When the etch step (*Ge)SiCl3 → *GeCl + SiCl2(g) (SiCl2 leaving; once the site has reacted with 2 Cl2) on chlorine-passivated Si₀.₅Ge₀.₅(100)-2×1 surface with a single Cl bonded to every dimer atom (at the Si that starts bonded to Cl at 2.07, Cl at 2.07, Cl at 2.08, Cl at 2.69 and Ge at 2.55 Å, whose 2.07 Å bond breaks, whose 2.55 Å bond breaks, 1.22 nm² cell) is calculated with r2SCAN+rVV10 (remark: includes the strain of a crowded layer; may include the relief of strain in an etched pit; one random arrangement of the alloy; other bonds change too), the length of the newly formed Ge–Cl bond in the product is 2.22 Å. When the reaction Ge-H* + MoO2Cl2 → Ge-Cl* + MoHO2Cl (ligand's swap with surface hydrogen) on Ge(100)-(2×1) with H-Ge-Ge-H surface dimers (surface cell area 1.28 nm²) is calculated with r2SCAN+rVV10, the Ge-Cl bond length of the newly formed bond in the product is 2.19 Å.